Computed values

the hexagonal Au2Ba(10-11) surface (P6/mmm, #191) was studied in RPBE, where its RPBE adsorption energy of H equals 0.266 eV, its ΔE_ads(CO) at the RPBE level equals -0.17 eV and its RPBE adsorption energy difference ΔE_H − ΔE_CO equals 0.43 eV. the monoclinic Ir2Co5(31-1) surface (C2/m, #12) (slab: large) was studied in RPBE, where its RPBE adsorption energy of H equals -0.489 eV. MgGeP2 (I-42d) was studied in RPBE (remark: −0.44 eV on another face), where its RPBE adsorption energy of H equals -0.12 eV. the tetragonal Cu2SrGe2(103) surface (I4/mmm, #139) was studied in RPBE, where its RPBE adsorption energy of H equals 0.02 eV, its ΔE_ads(CH3) at the RPBE level equals 0.81 eV and its RPBE adsorption energy difference ΔE_H − ΔE_CH3 equals -0.79 eV. Within RPBE, the CrB-type calcium monosilicide(010) surface is found to have a RPBE adsorption energy of H of 0.01 eV, a ΔE_ads(NH2) at the RPBE level of -0.72 eV and a RPBE adsorption energy difference ΔE_H − ΔE_NH2 of 0.73 eV. Within RPBE, the orthorhombic Cu2LiO2(001) surface (Pnma, #62) (remark: relaxed again to a volume 9% larger than its try's) is found to have a RPBE adsorption energy of H of 0.10 eV, a ΔE_ads(CH3) at the RPBE level of 1.45 eV and a RPBE adsorption energy difference ΔE_H − ΔE_CH3 of -1.35 eV. Within RPBE, the orthorhombic Ti2ZrO(021) surface (Cmmm, #65) is found to have a RPBE adsorption energy of H of -1.04 eV, a ΔE_ads(OH) at the RPBE level of -2.119 eV and a RPBE adsorption energy difference ΔE_H − ΔE_OH of 1.07 eV. the hexagonal Al3Hf2C4(0001) surface (P6_3/mmc, #194) was studied in RPBE, where its RPBE adsorption energy of H equals -0.73 eV, its ΔE_ads(NH2) at the RPBE level equals -1.14 eV and its RPBE adsorption energy difference ΔE_H − ΔE_NH2 equals 0.41 eV. Within RPBE, the (114) surface of Ni3Pt4Zn (I4/mmm) is found to have a RPBE adsorption energy of H of -0.38 eV, a RPBE adsorption energy of S of -1.49 eV and a ΔE_H* − ΔE_S* (RPBE) of 1.11 eV. the D022 Ga3Nb(112) surface was studied in RPBE, where its RPBE adsorption energy of H equals -0.20 eV, its RPBE adsorption energy of N equals -0.31 eV and its ΔE_H* − ΔE_N* (RPBE) equals 0.11 eV. Within RPBE, the monoclinic Pt4CeCa3(001) surface (Pm, #6) is found to have a RPBE adsorption energy of H of -0.35 eV. orthorhombic ZnCu3Ti (Cmcm, #63) was studied in RPBE (remark: relaxed again to a volume 8% larger than its try's), where its RPBE adsorption energy of H equals -0.49 eV.